First-principles data

At the r²SCAN+rVV10 level, the reaction O-H* + SiMe3(OEt) → O-SiMe3* + EtOH (first ligand exchange) on amorphous SiO2 surface with an OH density of 4.1 nm⁻² (in-plane supercell area 1.45 nm²) (remark: this method missed its lab check on barriers; one patch of a glass that a learned potential made) shows a ΔE‡ (from the adsorbed state) of 1.31 eV, an ETS relative to separated reactants of 0.27 eV and a barrier for the back reaction of the adsorbed products of 1.41 eV.
According to r²SCAN+rVV10, the reaction SiH3CH3(g) + H* → SiH2CH3* + H2(g) (exchange with a surface group; the two bonds swap partners) at a surface Si atom on hydrogen-terminated Si(001)-2×1 surface (A_cell = 2.36 nm²) (remark: not checked against measurements) has an intrinsic activation energy (adsorbed state to transition state) of 2.43 eV, a TS energy relative to isolated reactants of 2.20 eV, a transition-state energy relative to the adsorbed products of 2.44 eV and an effective barrier with desorption included (largest climb from any state to a later one along the reaction path) of 2.43 eV.
At the RPBE//r²SCAN+rVV10 level, the etch step (*Si)2(*SiCl)GeCl → the surface without it + GeCl2(g) (GeCl2 leaving, with its neighbour's Cl) on Si0.5Ge0.5(100)-(2×1), with one Cl on each dimer atom (at a site where one Ge atom starts bonded to Cl at 2.16, Si at 2.40, Si at 2.41, Si at 2.46 Å, 1.22 nm² cell) (remark: r2SCAN+rVV10 missed its lab check on barriers; for the first to leave a perfect terrace; one random arrangement of the alloy; other bonds change too; the products lie above the transition state; the saddle covers only part of the step; the saddle may be that of another motion) shows an E_act of 3.10 eV and an overall activation energy with desorption included, taken as the largest climb from any state to a later one of 3.10 eV.
At the rev-vdW-DF2//r²SCAN+rVV10 level, the reaction N-AlMeCl* + NH3 → N-AlCl(NH2)* + CH4 (co-reactant's ligand exchange; following N-H* + AlMe2Cl → N-AlMeCl* + CH4; the grafted Al is bonded to one N and two NH2 of the surface) on β-Si3N4(0001) with 6.0 NH2 and 6.0 NH per nm² (1.50 nm² cell) (remark: r2SCAN+rVV10 missed its lab check on barriers) shows a ΔE‡ (from the adsorbed state) of 1.37 eV, an ETS relative to separated reactants of 0.99 eV and an Ea,rev (from an intermediate) of 2.43 eV.
According to RPBE//r²SCAN+rVV10, the reaction H(g) + Cl* → HCl(g) (abstraction by a radical) at a surface Ge atom on Ge(110)-Cl surface (in-plane supercell area 1.36 nm²) (remark: r2SCAN+rVV10 missed its lab check on barriers; includes the strain of a crowded layer) has a ΔE‡ (from the adsorbed state) of 0.03 eV, an ETS relative to separated reactants of 0.07 eV, a barrier for the back reaction of the adsorbed products of 2.04 eV and an overall reaction barrier, maximum energy rise from any state to a subsequent state, including product desorption of 0.07 eV.
At the r²SCAN+rVV10 level, the reaction SiMe3Cl → SiMe3* + Cl* (dissociative adsorption) on clean (100) surface of TiN (in-plane supercell area 1.16 nm²) (remark: this method missed its lab check on barriers; its electronic state is in doubt) shows a ΔE‡ (from the adsorbed state) of 0.86 eV, an ETS relative to separated reactants of 0.16 eV, a reverse activation energy of 1.14 eV and an overall activation energy, largest rise from any state to a later one of 0.86 eV.
At the optB88-vdW//r²SCAN+rVV10 level, the reaction Ru(CO)3(tmm·H)* + H2 → Ru(CO)2(tmm·H)(H2)* + CO on non-crystalline Al2O3 with 7.2 OH groups per square nanometre and Ru(CO)3(tmm·H) grafted onto O by reaction of Ru(tmm)(CO)3 with a surface O-H group (in-plane cell area 1.11 nm²) (remark: not checked against measurements; a higher saddle may lie on the way; a lower path may exist; one patch of a glass that a learned potential made; the ligand could probably leave far faster unaided; the precursor's own reaction is doubtful; the saddle covers only part of the step; the saddle may be that of another motion; the slab has a lower form) shows a barrier height measured from the adsorbed state of 1.39 eV and an ETS relative to the separated reactants of 1.23 eV.